First-principles data

| crystal | system | theory | remark | minimum O(molecule)–Ta(surface) distance [angstrom] | minimum H(molecule)–O(surface) distance [angstrom] | Δd_max(O–H)/d0 upon adsorption [%] | net Bader charge of the adsorbed molecule [e] |
|---|---|---|---|---|---|---|---|
| amorphous Ta₂O₅ with 4.7 OH/nm² | H2O adsorbed on a full inhibitor layer of acetic acid (bound by AcOH + OH* → C2H3O2* + H2O; 3.9 per nm²), surface cell area 1.27 nm² | r2SCAN+rVV10 | includes a rearrangement of the surface; one patch of a glass that a learned potential made; the reference surface relaxed to a lower form; the slab has a lower form | 2.13 | 1.57 | 6 | 0.02 |